Computed values

Within r²SCAN, Co5Ni (P4/mmm) is found to have a compression modulus of 210 GPa.

Mg3ZnCd (Imm2) was studied in PBEsol, where its compression modulus equals 48 GPa.

Cu3Ag3Al2 (P-62m) was studied in PET-OMAD-S (machine-learned potential), where its compression modulus equals 117 GPa.

Within MACE-MPA-0 (machine-learned potential), Mg4ZnS2Te2Se (Cm) is found to have a compression modulus of 45 GPa.

Sc2SbAs (P4/mmm) was studied in PET-OMAD-S (machine-learned potential), where its compression modulus equals 76 GPa.

Within MACE-MPA-0+D3(BJ) (machine-learned potential), Mg2Zn3S4Se (I-4m2) is found to have a compression modulus of 67 GPa.

Within PBEsol, BaYCu2Ge2 (P-3m1) is found to have a compression modulus of 69 GPa.

Within PBEsol, Sc3InYN5 (R3m) is found to have a compression modulus of 196 GPa.